DFT results

a-InGaZnO₄ at a low density of 4.75 g/cm³, O atom (bonded to 2 In and 1 Ga; 3.28 Å from the defect) at an O vacancy (charge +2; the missing O was bonded to 2 In and 1 Zn; nearest metals Zn at 2.4 Å, Zn at 2.8 Å, In at 2.9 Å, Ga at 3.9 Å and Zn at 4.0 Å) by LAK on r2SCAN geometries (remark: such values missed their lab check; a learned potential made the glass; includes a lasting rearrangement of the glass) -> nuclear quadrupole coupling constant C_Q of ¹⁷O 5.24 MHz